## hexagonal RbKNaP in P63mc
MS-PBEl results
energy of formation: -0.2 eV per atom

## SiC in P-6m2
LDA results
density of states within about 0.2 eV of the Fermi level: 0.286 states/eV per atom
mean Fermi velocity: 10.71 10⁵ m/s
energy relative to the P63mc structure: 1279 meV/atom

## SrNi2Si2N in I4/mmm, +2% uniaxial strain along [100]
HSE06 results
calculated band gap: 0.0 eV

## W2Zr2S7Se in P3m1
r²SCAN+D3(BJ) results
remark: without LO-TO splitting
top optical phonon: 416 cm⁻¹

## monoclinic Pt2Si2S3O3 in Cm
rVV10 results
hole mass (harmonic mean over directions): 1.004 m_e
shear modulus (Hill average): 14.12 GPa
Young's modulus (Hill average): 37.54 GPa
highest zone-centre vibration of the computed cell: 888.6 cm⁻¹
Poisson's ratio (Hill average): 0.329

## triclinic Cu2BiAlOSe3 in P1
r2SCAN results
mean electron mass: 0.38 electron masses

## trigonal NbRuC in P3m1
r2SCAN results
density of states within about 0.2 eV of the Fermi level: 0.722 states/eV per atom
mean Fermi velocity: 3.969 10⁵ m/s
Drude plasma energy (mean over directions): 5.084 eV
Drude plasma energy (in the basal plane): 4.610 eV
Drude plasma energy (along c): 5.920 eV
resistivity times mean free path, ρλ (mean over directions): 8.253 10⁻¹⁶ Ω m²

## orthorhombic VCr3B2 in Fmm2, ε = +1.6% along [001], all other strain components zero
r2SCAN results
mean distance to the nearest neighbour: 2.188 Å
shortest distance from B to its first shell of neighbours: 2.146 Å
longest distance from B to its first shell of neighbours: 2.220 Å

## tetragonal ordered Cs0.5Na0.5MgAs in P4mm
PBEsol on HSE06 bands+SOC results
electron mobility at 300 K (mean over directions): 287.2 cm²/(V s)
electron mobility at 300 K (in the basal plane): 308.9 cm²/(V s)
electron mobility at 300 K (along c): 243.7 cm²/(V s)
hole mobility at 300 K (mean over directions): 22.48 cm²/(V s)
hole mobility at 300 K (in the basal plane): 30.20 cm²/(V s)
hole mobility at 300 K (along c): 7.034 cm²/(V s)

## MgHgZn2S4 in I-42m
PET-OMat-S+D3(BJ) (machine-learned potential) results
elastic constant C44: 31.35 GPa
Poisson's ratio (Hill average): 0.345
longitudinal speed of sound in a polycrystal: 4.554 km/s
transverse speed of sound in a polycrystal: 2.215 km/s
elastic Debye temperature: 266.1 K

## monoclinic TeSe2 in C2, (010) biaxial strain, ε = -1.5%
LDA results
remark: doubtful: it relaxed to a cell whose proportions differ from the given one's by over 8%
energy relative to the unstrained cell: 3.811 meV/atom
mean in-plane stress, positive in tension: -1.537 GPa

## rhombohedral BaPdNiSi in R3m
PBEsol results
elastic Debye temperature: 232.5 K